First-principles data

r2SCAN run on Ba2SbH (P4/nmm) finished: hole mass (harmonic mean over directions) = 0.372 m_e